ωB97M-V/SMD//B3LYP-D4 with no outer waters run on uncharged aqueous species [Cd(C4H4O6)(H2O)5], capped trigonal prismatic, singlet, ligand bound by 1 alcohol OH and 1 carboxyl O, protonated at alcohol O and coordinated alcohol O; ligand, in any protonation state: L-tartrate finished: Wiberg bond index (WBI) for Cd–O(carboxyl) = 0.11, Wiberg bond order from Cd to the ligand's alcohol OH = 0.08, lowest Wiberg index between cadmium and an aqua ligand = 0.08, maximum cadmium–water bond order (Wiberg) = 0.10
ωB97M-V/SMD//B3LYP-D4 with no outer waters run on aqueous-phase [Cd(C6H5O7)(H2O)5]−, capped trigonal prismatic, singlet, ligand bound by 1 alcohol OH and 1 carboxyl O, protonated at coordinated alcohol O; ligand, in any protonation state: citrate finished: Wiberg bond index (WBI) for Cd–O(carboxyl) = 0.12, Wiberg bond order from Cd to the ligand's alcohol OH = 0.08, lowest Wiberg index between cadmium and an aqua ligand = 0.07, maximum cadmium–water bond order (Wiberg) = 0.10